## β-Si3N4 (0001) facet functionalized with OH at 6.0/nm² and NH at 6.0/nm², N atom (in C8H25HfN4; bonded to 2 C and Hf; one of 3 alike) of reacted Hf(NMe2)4 (turned into C8H25HfN4 (with H from the slab, on O)), coverage 0.67 × 10¹⁴ cm⁻²
PBEsol ΔSCF on r²SCAN+rVV10 geometries results
remark: its lab check passed, but had no case like this; the surface is metastable, as it has a lower form; other products may be lower
N 1s core ionization energy (relative to the vacuum level of the surface with no adsorbate, calibrated using one experimental peak): 403.00 eV
ΔBE(N 1s) vs. the substrate peak: 0.09 eV

## dried amorphous SiO2 surface with strained, exposed Si and a free OH density of 1.4 nm⁻², N atom (bonded to 2 C, and to Si of the surface) of intact adsorbed 1,2,4-triazole, coverage 0.69 × 10¹⁴ cm⁻²
PBEsol ΔSCF on r²SCAN+rVV10 geometries results
remark: its lab check passed, but had no case like this; one small patch, and a learned potential made the glass; the surface is metastable, as it has a lower form
N 1s core ionization energy (relative to the vacuum level of the surface with no adsorbate, calibrated using one experimental peak): 407.40 eV